Computed values

(0 1 0) AlNaPt2 surface (space group Cmcm, No. 63)
functional: r2SCAN+rVV10
electron work function: 3.34 eV

Ca2NiSi3 (space group Fddd), (012) surface, no spin
functional: GGA-PBEsol
electron work function: 3.03 eV

(2 1 1) MnPbRh2 surface (space group Fm-3m, No. 225)
functional: r²SCAN
electron work function: 4.18 eV

(0 0 1) BaMgPd surface (space group P4/nmm, No. 129)
functional: GGA-PBEsol
electron work function: 2.16 eV

(1 1 1) Cr3Si-type Nb3Sb surface
functional: r²SCAN
electron work function: 3.81 eV

(1 5 1) CdGa3GeY2 surface (space group Cmcm, No. 63)
functional: r²SCAN
electron work function: 4.05 eV

(11-22) Hf3Nb2Si3 surface (space group P63/mcm, No. 193)
functional: r²SCAN
electron work function: 3.90 eV

(1 0 1) Ca2InTe4Th surface (space group I4/mmm, No. 139)
functional: r2SCAN+rVV10
electron work function: 3.21 eV

(1 0 0) AlGa4Mn surface (space group I4/mcm, No. 140)
functional: r²SCAN
electron work function: 4.00 eV

Sc2HfN3 (space group Immm), (001) surface
functional: r²SCAN
electron work function: 1.97 eV

Nb10O23 (space group C2/m), (001) surface
functional: r²SCAN
electron work function: 2.92 eV

(1 0 1) AcAs2Ni2 surface (space group I4/mmm, No. 139), nonmagnetic calculation
functional: r²SCAN
electron work function: 4.36 eV

(2 1 1) Bi2NiSm5 surface (space group I4/mcm, No. 140)
functional: r²SCAN
electron work function: 2.80 eV

(0 0 1) B3Mo3Ni surface (space group Cmcm, No. 63), nonmagnetic calculation
functional: r²SCAN
electron work function: 4.66 eV

WPt2 (space group Immm), (015) surface
functional: GGA-PBEsol
electron work function: 5.41 eV

(0 4 1) RhSn4Sr surface (space group Cmcm, No. 63)
functional: r²SCAN
electron work function: 3.82 eV